Calculated properties

HSE06+D3 predicts that Li₄Be₂As₂S [P-3m1] has an E_form of -0.88 eV atom⁻¹.

r2SCAN predicts that Ta9Fe11Sb10 [P-4m2] has an E_form of -0.14 eV atom⁻¹.

PBEsol predicts that Hf2BeB [Amm2] has an E_form of -0.42 eV atom⁻¹.

r2SCAN gives Ga₃AlP₄ [I-42m] an E_form of -0.58 eV atom⁻¹.

r2SCAN gives Pt3SnO8 [Pm] an E_form of -0.88 eV atom⁻¹.

r2SCAN gives CaLa5In2 [I4/mmm] an E_form of -0.36 eV atom⁻¹.

r2SCAN predicts that SrPt₃Ga₆ [P2₁/m] has an E_form of -0.68 eV atom⁻¹.

r2SCAN gives La₃Rh₉SiB₅ [P-62m] an E_form of -0.76 eV atom⁻¹.

r2SCAN gives Li2CaNb4O8 [P2/m] an E_form of -2.73 eV atom⁻¹.

r2SCAN predicts that In₆HfS₈ [Fm-3m] has an E_form of -0.78 eV atom⁻¹.

PBEsol gives Li₂Nb₃O₆ [P6₃/mcm] an E_form of -2.50 eV atom⁻¹.

r2SCAN+U predicts that RhVO₄ [P2₁2₁2] has an E_form of -1.73 eV atom⁻¹.